Simulation summary

## Ba2Ti6O11N2 [Cm]
hybrid DFT (HSE06) results
calculated band gap: 3.52 eV

## BaCaSi [Pnma]
DFT (r2SCAN) results
mean Bader basin volume (Ba): 32.0 Å³
mean Bader basin volume (Ca): 16.6 Å³
mean Bader basin volume (Si): 50.6 Å³

## C15H8ClFO2 [P-1]
r2SCAN+rVV10 results
nearest neighbours (C–H): 1.08 Å
nearest neighbours (C–O): 1.21 Å
nearest neighbours (C–C): 1.34 Å
nearest neighbours (C–F): 1.34 Å
nearest neighbours (C–Cl): 1.73 Å

## AgCuSe2 [Immm]
r2SCAN+rVV10 results
volume: 20.6 Å³ per atom

## Sc3Pd2Ga7 [Cmmm]
DFT (r2SCAN) results
resistivity times mean free path along worst axis: 34.7 ×10⁻¹⁶ Ω m²

## Mg3Ru2 [P4132]
DFT (r2SCAN) results
energy of formation: -0.14 eV per atom

## ScTi3Fe8 [R3m]
DFT (r2SCAN) results
mean Bader basin volume (Sc): 10.5 Å³
mean Bader basin volume (Ti): 11.3 Å³
mean Bader basin volume (Fe): 14.9 Å³

## AuSbOS [P21]
DFT (r2SCAN) results
volume: 24.0 Å³ per atom

## Ti6RuSi2 [P-62m]
DFT (r2SCAN) results
log moment slope with log volume: 11.5
hydrostatic bulk modulus: 143 GPa

## Rb2GdGaSi4O12 [C2/c]
DFT (r2SCAN) results
distance to the next valence band of its spin: 0.00 eV

## ZrTeS4 [C2/m]
hybrid DFT (HSE06) results
calculated band gap: 1.41 eV

## Ba5Mo2N7 [P-1]
DFT (r2SCAN) results
calculated least direct gap slope with log volume: 0.16 eV
hydrostatic bulk modulus: 60.4 GPa

## Cu2SF [R-3m]
DFT (r2SCAN) results
unscreened plasma energy of free electrons: 3.29 eV
least unscreened plasma energy over polarisations: 2.32 eV
lowest plasmon: 1.79 eV
width of clear window above plasmon: 0.24 eV
sunlight absorbed by an opaque piece: 59 %
daylight through a 10 nm film: 70 %

## SrSnV2O8 [C2/c]
DFT (r2SCAN) results
electrons per atom (filled shells, O 2p): 4.9
band centre from the valence band top (filled shells, O 2p): -1.81 eV

## Zr5Nb [Cmmm]
DFT (r2SCAN) results
wavelength (dip in reflectance): 540 nm
reflectance (dip in reflectance): 50 %

## Ba2SnO2Se2 [I4/mmm]
DFT (r2SCAN) results
mean Bader charge (Ba): 1.49 e
mean Bader charge (Sn): 1.98 e
mean Bader charge (O): -1.37 e
mean Bader charge (Se): -1.11 e

## Y6Rh5Pd [Cmmm]
DFT (r2SCAN) results
mean Bader charge (Y): 1.62 e
mean Bader charge (Rh): -1.65 e
mean Bader charge (Pd): -1.45 e

## TaCuSi2 [P4/nmm]
DFT (r2SCAN) results
nearest neighbours (Cu–Si): 2.40 Å
nearest neighbours (Si–Si): 2.52 Å
nearest neighbours (Ta–Si): 2.64 Å

## PbEuTe2 [P4/mmm]
r2SCAN+rVV10 results
nearest neighbours (Eu–Te): 3.26 Å
nearest neighbours (Pb–Te): 3.26 Å

## OsCl3F [Pmma]
hybrid DFT (HSE06) results
calculated band gap: 2.24 eV

## Tl2MgGeSe4 [I-42m]
r2SCAN+rVV10 results
energy above hull: 0.0 meV/atom
cohesive energy: 3.38 eV/atom
density: 6.43 g/cm³
formation energy with spin-orbit coupling: -0.664 eV/atom

## KV4O10 [Cmcm]
r2SCAN+U results
permittivity at 633 nm (ε1): 4.6
permittivity at 633 nm (ε2): 0.47

## CaPt2Zn [R-3m]
DFT (r2SCAN) results
permittivity at 633 nm (ε1): -0.54
permittivity at 633 nm (ε2): 17

## Ti6Ir5Pd [C2/m]
DFT (r2SCAN) results
field gradient Vzz (Pd): 7.04 ×10²¹ V/m²
field gradient's asymmetry (Pd): 0.61
quadrupole coupling size (Pd): 112 MHz
highest NQR line (Pd): 31.7 MHz